Formula, Space group, Theory, Result
Hf4SnSb7, Pm, r²SCAN, DOS at EF with SOC 0.28 per eV per atom
AmV2(P2O7)2, P-1, r2SCAN+U, DOS at EF with SOC 0.34 per eV per atom
FePd2Au2, I4/mmm, r²SCAN, DOS at EF with SOC 0.41 per eV per atom
PaGe3, Pm-3m, r²SCAN, DOS at EF with SOC 0.65 per eV per atom
Au5Sn2Sb2, C2/m, r2SCAN+rVV10, DOS at EF with SOC 0.36 per eV per atom
Mg4Pt2In5, P2/m, r²SCAN, DOS at EF with SOC 0.34 per eV per atom
TiV2PtN, P4/mmm, r²SCAN, DOS at EF with SOC 0.40 per eV per atom; cohesive energy including spin-orbit coupling 5.88 eV per atom
SrMgAu, P4/nmm, r²SCAN, DOS at EF with SOC 0.65 per eV per atom
NiPt6Ga, P4/mmm, r²SCAN, DOS at EF with SOC 1.01 per eV per atom
CrSnSe3, R-3, r²SCAN, DOS at EF with SOC 0.39 per eV per atom
A15 V3Au, Pm-3n, r²SCAN, DOS at EF with SOC 1.20 per eV per atom
Rh3PtZn4, P4/mmm, r²SCAN, DOS at EF with SOC 0.36 per eV per atom; cohesive energy including spin-orbit coupling 3.84 eV per atom
Y2NiAuC, P4/mmm, r²SCAN, DOS at EF with SOC 0.67 per eV per atom
TaV2PtN, P4/mmm, r²SCAN, DOS at EF with SOC 0.35 per eV per atom; cohesive energy including spin-orbit coupling 6.29 eV per atom
NpCr2Si2C, P4/mmm, r²SCAN, DOS at EF with SOC 0.39 per eV per atom
TiSn2, I4/mcm, r²SCAN, DOS at EF with SOC 0.37 per eV per atom
Ca5FePb3, P63/mcm, r²SCAN, DOS at EF with SOC 0.55 per eV per atom
Hf3Zr3RhSb2, P-62m, r²SCAN, DOS at EF with SOC 0.62 per eV per atom
Ta2RhAu, P4mm, r²SCAN, DOS at EF with SOC 0.55 per eV per atom
WTe2I, Pmmn, r2SCAN+rVV10, DOS at EF with SOC 0.38 per eV per atom
RhIrP, F-43m, r²SCAN, DOS at EF with SOC 0.28 per eV per atom; cohesive energy including spin-orbit coupling 5.66 eV per atom
Au2TaAl, P4mm, r²SCAN, DOS at EF with SOC 0.25 per eV per atom
La4IrPtI2, P2/m, r2SCAN+rVV10, DOS at EF with SOC 0.65 per eV per atom
Ni4AuZn3, Pmma, r²SCAN, DOS at EF with SOC 0.46 per eV per atom
Ni2PtCu, I-4m2, r²SCAN, DOS at EF with SOC 0.77 per eV per atom; cohesive energy including spin-orbit coupling 4.62 eV per atom
Hf4ZrCu, P4/mmm, r²SCAN, DOS at EF with SOC 0.94 per eV per atom; cohesive energy including spin-orbit coupling 5.63 eV per atom
Ca2Pt4Ga3Al, P-4m2, r²SCAN, DOS at EF with SOC 0.40 per eV per atom
BaAu2SnBi, P21/m, r2SCAN+rVV10, DOS at EF with SOC 0.38 per eV per atom
Hf2Ni3Zn2, R-3m, r²SCAN, DOS at EF with SOC 0.42 per eV per atom; cohesive energy including spin-orbit coupling 4.47 eV per atom
SmPuSbI2, P3m1, r2SCAN+rVV10, DOS at EF with SOC 0.59 per eV per atom
BaCu6Te6Se, P2, r²SCAN, DOS at EF with SOC 0.03 per eV per atom
Ac4RhIr2, C2/m, r²SCAN, DOS at EF with SOC 0.52 per eV per atom